Q: What does r2SCAN give for an Y substitutional on U (Y_U) in USi3 (space group Pm-3m, cubic) (1 in 8)?
A: The density of electronic states g(E) within roughly 0.4 eV on either side of the Fermi level is 0.701 states/eV per atom.

Q: What does HSE06 give for a neutral W interstitial in WSn3S5Se3 (space group Cm) (24-atom cell)?
A: The density of electronic states g(E) within roughly 0.4 eV on either side of the Fermi level is 0.245 states/eV per atom.

Q: What does HSE06 give for Ba12AlZn2 (space group I4/m, tetragonal)?
A: The density of electronic states g(E) within roughly 0.4 eV on either side of the Fermi level is 0.976 states/eV per atom and the formation energy referenced to the I4/m phases of Ba4Al and Ba4Zn is -3.195 meV atom⁻¹.

Q: What does SCAN give for a neutral Sn-on-Ge antisite defect (Sn_Ge) (next to 1 Si and 3 Sn) in SnSi2Ge3 (space group P21, monoclinic) (24-atom cell)?
A: The density of electronic states g(E) within roughly 0.4 eV on either side of the Fermi level is 0.113 states/eV per atom.

Q: What does r2SCAN give for a neutral Al-on-B antisite defect (Al_B) in Ru4Al3B2 (space group P4/mmm, tetragonal) (36-atom cell)?
A: The density of electronic states g(E) within roughly 0.4 eV on either side of the Fermi level is 0.267 states/eV per atom.

Task: estimate the vdW-DF3-opt2 result for Y5Ge3 (space group P63/mcm, hexagonal).
Answer: density of electronic states g(E) within roughly 0.4 eV on either side of the Fermi level 0.638 states/eV per atom

Task: estimate the PBEsol result for a Cd substitutional on Cu (Cd_Cu) in infinite-layer CaCuO2 (12.5% Cd).
Answer: density of electronic states g(E) within roughly 0.4 eV on either side of the Fermi level 0.158 states/eV per atom

Task: estimate the PBEsol result for a Ga substitutional on Cu (Ga_Cu) in Pd6AuCu2Sn3 (space group Pmmm, orthorhombic) (12.5% Ga).
Answer: density of electronic states g(E) within roughly 0.4 eV on either side of the Fermi level 0.445 states/eV per atom

Q: What does r2SCAN give for EuZn2SiGe (space group Cmcm, orthorhombic)?
A: The density of electronic states g(E) within roughly 0.4 eV on either side of the Fermi level is 0.500 states/eV per atom, the spin polarization around the Fermi energy is 55.56 % and the maximum spin magnetic moment on a single atom is 6.494 μB.

Task: estimate the HSE06 result for Ta4V4FeCo3 (space group P422, tetragonal).
Answer: density of electronic states g(E) within roughly 0.4 eV on either side of the Fermi level 0.697 states/eV per atom and formation energy referenced to the P4/nbm phases of TaVCo and TaVFe -0.384 meV atom⁻¹

Q: What does HSEsol+SOC give for SrAuAl6 (space group P4/mmm)?
A: The density of electronic states g(E) within roughly 0.4 eV on either side of the Fermi level is 0.190 states/eV per atom.

Q: What does LDA give for Sn3Si5 (space group P3m1) (remark: doubtful)?
A: The density of electronic states g(E) within roughly 0.4 eV on either side of the Fermi level is 0.178 states/eV per atom.